According to r2SCAN+rVV10, the reaction As-Se + HCl → As-Cl + H-Se of one molecule with one As-Se bond in amorphous As2Se3 (at one 2.42 Å bond picked as typical, with the attacked As bonded to 3 Se, and the leaving Se to 2 As at an angle of 100° to the bond, in the product) (remark: a learned potential made the glass) has a separation between the As under attack and the departing Se of 4.33 angstrom, a distance of the molecule's chlorine atom from the attacked arsenic atom of 2.24 angstrom, a d(Cl_molecule–H_transferred) of 3.90 angstrom and a separation between the departing selenium and the hydrogen being transferred of 1.49 angstrom.